## Cd6SeTe5 (R3, rhombohedral)
PBEsol results
elastic stiffness constant C13: 28.90 GPa
elastic stiffness constant C33: 71.99 GPa
elastic stiffness constant C44: 11.66 GPa
Poisson's ratio from the Hill-averaged bulk and shear moduli: 0.353
polycrystalline longitudinal sound velocity: 3.234 km s⁻¹
transverse wave speed c_T in a polycrystalline solid: 1.542 km s⁻¹

## BaIn2O4 (I4_1/amd, tetragonal), at the lattice parameters of BaAu2O4
PBEsol results
lowest zone-center optical phonon frequency (negative if imaginary): 83.34 cm^-1
⟨ε_∞⟩: 4.432
n_∞ (orientational average): 2.105
double refraction (n_e − n_o): 0.048

## V4Mo (R-3m, rhombohedral), 12 GPa
HSE06 results
electronic density of states near the Fermi level (within about 0.2 eV): 0.932 states/eV per atom

## Rh2ZnB2 (I4/mmm, tetragonal)
HSE06 results
calculated band gap E_g: 0.00 eV

## Nb3Ir2NiZnAl2 (Amm2, orthorhombic)
PBEsol results
remark: doubtful
electron-phonon coupling parameter: 0.506

## Ni2AuAg (Fm-3m, cubic)
AM05 results
remark: without LO-TO splitting
highest phonon wavenumber at q = 0 (without LO–TO splitting): 220 cm^-1

## PbWF6 (R-3, rhombohedral)
PBEsol results
E_f: -2.25 eV/atom

## K2YO6I (Fm-3m, cubic)
MACE-MPA-0 (machine-learned potential) results
polycrystalline longitudinal sound velocity: 6.710 km s⁻¹
transverse wave speed c_T in a polycrystalline solid: 3.892 km s⁻¹
Debye characteristic temperature from elastic data: 526.1 K